Mg5 Y1 (Cmmm, No. 65) by MS-PBEl -> density of states within about 0.2 eV of the Fermi energy 0.565 states/eV per atom
RuRh2Zn (Cmmm) by SCAN+rVV10 -> density of states within about 0.2 eV of the Fermi energy 0.967 states/eV per atom, mean Fermi speed 3.951 10⁵ m/s
Ge1 Ir1 Ti1 (P-6m2, No. 187) by hybrid DFT (HSE06) -> density of states within about 0.2 eV of the Fermi energy 0.521 states/eV per atom, mean Fermi speed 5.397 10⁵ m/s
Ge2 La2 S1 (R-3m, No. 166) by GAM -> density of states within about 0.2 eV of the Fermi energy 0.488 states/eV per atom
La1 Si1 Zn1 (I-4m2, No. 119) by r2SCAN+D4 -> density of states within about 0.2 eV of the Fermi energy 0.576 states/eV per atom
As4 B1 In4 Sb1 (R3m, No. 160), pressure: 3 GPa by optPBE-vdW (remark: doubtful) -> density of states within about 0.2 eV of the Fermi energy 0.103 states/eV per atom
Co4 Cr3 Zn1 (R-3m, No. 166) by r2SCAN+rVV10 -> density of states within about 0.2 eV of the Fermi energy 0.762 states/eV per atom, spin polarization ratio near the Fermi energy 74.18 %, largest on-site spin moment 1.388 μ_B
NaCl-type gallium(III) arsenide by DFT (r2SCAN) -> density of states within about 0.2 eV of the Fermi energy 0.529 states/eV per atom, mean Fermi speed 9.389 10⁵ m/s, total energy per atom referenced to the zinc-blende (B3) structure 416.4 meV atom⁻¹
Hf1 Pt2 Se6 (P-3m1, No. 164), pressure: 8 GPa by r2SCAN+rVV10 -> density of states within about 0.2 eV of the Fermi energy 0.125 states/eV per atom
Ag1 Pd5 Ta4 (Cmmm, No. 65) by HSE12 -> density of states within about 0.2 eV of the Fermi energy 0.434 states/eV per atom
TiMo7 (P4/mmm), -1% biaxial strain in the (001) plane by DFT (r2SCAN) -> density of states within about 0.2 eV of the Fermi energy 0.480 states/eV per atom, elastic strain energy 4.832 meV atom⁻¹, average in-plane stress (σ_xx + σ_yy)/2 (tensile > 0) -5.145 GPa
Bi1 La1 O6 Rh1 (P312, No. 149) by r2SCAN+rVV10 -> density of states within about 0.2 eV of the Fermi energy 0.390 states/eV per atom, spin polarization ratio near the Fermi energy -97.58 %, largest on-site spin moment 0.565 μ_B
C2 Hf1 N1 V2 (P3m1, No. 156), same cell size and shape as HfTi2C2N by TPSS -> density of states within about 0.2 eV of the Fermi energy 0.413 states/eV per atom
VFeSb (P63/mmc), +3% uniaxial strain along [1-100], other dimensions held by optB86b-vdW -> density of states within about 0.2 eV of the Fermi energy 1.431 states/eV per atom
nickel(III) fluoride (Pm-3m, No. 221) by r2SCAN+SOC -> density of states within about 0.2 eV of the Fermi energy 0.167 states/eV per atom, largest on-site spin moment 1.074 μ_B, largest orbital moment magnitude on any atom 0.043 μ_B
C1 Ge5 Si2 (Pmm2, No. 25) by GFN1-xTB (tight binding) -> density of states within about 0.2 eV of the Fermi energy 0.044 states/eV per atom
Mo1 S2 Se2 V1 (P-6m2, No. 187) by DFT-LDA -> density of states within about 0.2 eV of the Fermi energy 0.634 states/eV per atom, spin polarization ratio near the Fermi energy -11.25 %, largest on-site spin moment 0.235 μ_B
ordered In0.5Ga0.5Se (R-3m, No. 166) by WC -> density of states within about 0.2 eV of the Fermi energy 0.405 states/eV per atom, mean Fermi speed 7.406 10⁵ m/s
In1 Pd3 Pt4 (I4/mmm, No. 139), same cell size and shape as Pt4Pd3Al by DFT (r2SCAN) -> density of states within about 0.2 eV of the Fermi energy 1.122 states/eV per atom
Al2 Co2 Si1 (P-3m1, No. 164) by hybrid DFT (HSE06) -> density of states within about 0.2 eV of the Fermi energy 0.425 states/eV per atom, G_Hill 104.0 GPa, Hill Young's modulus E_H 261.7 GPa, elastic modulus C11 316.2 GPa, elastic modulus C12 144.2 GPa, elastic modulus C13 95.97 GPa
Ir2 Mn1 Ta1 (I-4m2, No. 119) by WC (remark: not the ground state) -> density of states within about 0.2 eV of the Fermi energy 0.836 states/eV per atom, mean Fermi speed 2.851 10⁵ m/s, spin polarization ratio near the Fermi energy 21.98 %, largest on-site spin moment 2.640 μ_B
TiCuZn (P63/mmc) by MS2 -> density of states within about 0.2 eV of the Fermi energy 0.626 states/eV per atom
MgRuGa (Pmmm) by DFT (r2SCAN) -> density of states within about 0.2 eV of the Fermi energy 0.548 states/eV per atom, mean Fermi speed 4.709 10⁵ m/s, direction-averaged Drude plasma frequency 5.177 eV, ρ_0λ averaged over transport directions 12.49 10⁻¹⁶ Ω m²
In3 Te4 (R-3m, No. 166), +1.5% [1-100] uniaxial strain, lateral dimensions fixed by HISS+SOC -> density of states within about 0.2 eV of the Fermi energy 0.173 states/eV per atom
wolfram (P6/mmm, No. 191) by r2SCAN+rVV10 -> density of states within about 0.2 eV of the Fermi energy 1.240 states/eV per atom, mean Fermi speed 3.713 10⁵ m/s
Al2 Fe1 Mn1 (P4/mmm, No. 123), (100)-plane biaxial strain: +1% by DFT-LDA -> density of states within about 0.2 eV of the Fermi energy 0.893 states/eV per atom, mean Fermi speed 2.570 10⁵ m/s, spin polarization ratio near the Fermi energy -44.48 %, largest on-site spin moment 2.026 μ_B
Al1 W1 (Fd-3m, No. 227) by r2SCAN+SOC -> density of states within about 0.2 eV of the Fermi energy 0.178 states/eV per atom
Mo1 Se6 Sn1 Ta1 (P3m1, No. 156) by LAK -> density of states within about 0.2 eV of the Fermi energy 0.366 states/eV per atom
Mo3 Ta2 V1 (P4/mmm, No. 123) by hybrid DFT (HSE06) -> density of states within about 0.2 eV of the Fermi energy 0.644 states/eV per atom
ordered Zr0.5Ti0.5Ge (P2/m, No. 10) by r2SCAN+SOC -> density of states within about 0.2 eV of the Fermi energy 0.379 states/eV per atom, mean Fermi speed 3.880 10⁵ m/s
fcc zinc metal by DFT-LDA -> density of states within about 0.2 eV of the Fermi energy 0.290 states/eV per atom, direction-averaged Drude plasma frequency 11.43 eV, ρ_0λ averaged over transport directions 5.953 10⁻¹⁶ Ω m² [experiment: Zn (P63/mmc): plasma energy = 10 eV]
Al1 Ga2 N1 Sb2 (Imm2, No. 44) by DFT (r2SCAN) -> density of states within about 0.2 eV of the Fermi energy 0.108 states/eV per atom